Au5Ag2In6Sb2 (P1), Sn-on-In substitution (Sn_In) (site 4 of 6), 1/12 substitution | r²SCAN+SOC (remark: doubtful: it includes the strain energy of another functional's geometry) | substitution energy 0.41 eV
FePt3 (P4/mmm), Ag-on-Pt substitution (Ag_Pt) (site 1 of 2), 1/24 substitution | r2SCAN | substitution energy 0.84 eV
Ni3S4 (I41/amd), Cr substituting for Ni (4-fold site), 1 in 12 | LAK (remark: doubtful: it includes the strain energy of another functional's geometry) | substitution energy 0.54 eV
Ga2SeTe2 (Cc), Cl-on-Se substitution (Cl_Se), 1/6 substitution | HSE06 (remark: doubtful: it includes the strain energy of another functional's geometry) | substitution energy 0.40 eV
Ca2AgCu4As3 (C222), Se-on-As substitution (Se_As) (4-fold site), 1/9 substitution | PBEsol | substitution energy -0.09 eV
ordered MgZr0.5Ti0.5N2 (P2/m), P-on-N substitution (P_N) (next to 3 Mg, 1 Ti and 2 Zr), 1/16 substitution | AM05 (remark: doubtful: it includes the strain energy of another functional's geometry) | substitution energy 3.83 eV
Mg2PtPd (Cmmm), Ni-on-Pt substitution (Ni_Pt), 1/8 substitution | PBEsol | substitution energy 1.49 eV
Ti2CoPdGe2 (Amm2), Cu-on-Co substitution (Cu_Co) (next to 4 Ge, 2 Pd and 6 Ti), 1/6 substitution | PBEsol | substitution energy 0.25 eV